{"formula": "otherwise pristine InAs(001)-(2×4)β2", "case": "reaction C2H5* → C2H5(g) (desorption of a radical) at a surface As atom, a neighbouring As bears nothing, the dimer is a top one, 2.96 nm² cell", "xc": "r2SCAN+rVV10", "remark": "not checked against measurements", "E_des [eV]": 1.45}
{"formula": "otherwise uncovered (110) surface of AlSb", "case": "reaction CH3* → CH3(g) (desorption of a radical) at a surface Al atom, with a bare neighbouring Sb atom, 1.61 nm² surface cell", "xc": "rev-vdW-DF2//r2SCAN+rVV10", "remark": "not checked against measurements", "E_des [eV]": 1.83}